Crystal; Space group; Functional; Result
Cs2KIF8; I-4m2; r²SCAN shifted to the HSE06 gap with spin–orbit coupling; "n∞ 1.62; clamped-ion dielectric permittivity ε(∞) 2.64; index of refraction at 589 nm 1.66; birefringence Δn at long wavelengths 0.001; Δn(589 nm) 0.001; Abbe value 27"
monoclinic MgGaAlTe2Se2; C2; r²SCAN+rVV10 shifted to the HSE06 gap; "n∞ 2.53; clamped-ion dielectric permittivity ε(∞) 6.42; index of refraction at 589 nm 2.75; birefringence Δn at long wavelengths 0.040; Δn(589 nm) 0.064; direct absorption onset at α = 1 μm⁻¹ 2.80 eV"
triclinic CoAuF6; P-1; r²SCAN+U+rVV10 shifted to the HSE06 gap; "n∞ 1.79; clamped-ion dielectric permittivity ε(∞) 3.19; index of refraction at 589 nm 1.84; birefringence Δn at long wavelengths 0.306; Δn(589 nm) 0.349; Abbe value 17"
monoclinic Sr3Pt2O6; C2/c; r²SCAN shifted to the HSE06 gap; "n∞ 2.15; clamped-ion dielectric permittivity ε(∞) 4.60; index of refraction at 589 nm 2.21; birefringence Δn at long wavelengths 0.162; Δn(589 nm) 0.186; Abbe value 24"
monoclinic AgAuP3; C2/m; r²SCAN shifted to the HSE06 gap; "n∞ 3.55; clamped-ion dielectric permittivity ε(∞) 12.6; index of refraction at 589 nm 4.52; birefringence Δn at long wavelengths 0.325; Δn(589 nm) 1.131; direct absorption onset at α = 1 μm⁻¹ 1.45 eV"
rhombohedral SrCaAsCl; R3m; r²SCAN+rVV10 shifted to the HSE06 gap; "n∞ 2.34; clamped-ion dielectric permittivity ε(∞) 5.47; index of refraction at 589 nm 2.74; birefringence Δn at long wavelengths 0.035; Δn(589 nm) 0.247; direct absorption onset at α = 1 μm⁻¹ 2.18 eV"
monoclinic LiTl2TiCl6; C2/m; r²SCAN+U+rVV10 shifted to the HSE06 gap; "n∞ 1.96; clamped-ion dielectric permittivity ε(∞) 3.85; index of refraction at 589 nm 2.02; birefringence Δn at long wavelengths 0.025; Δn(589 nm) 0.029; Abbe value 25"
rhombohedral K3Ag3MgBr8; R-3m; r²SCAN+rVV10 shifted to the HSE06 gap; "n∞ 1.81; clamped-ion dielectric permittivity ε(∞) 3.29; index of refraction at 589 nm 1.85; birefringence Δn at long wavelengths 0.021; Δn(589 nm) 0.025; Abbe value 32"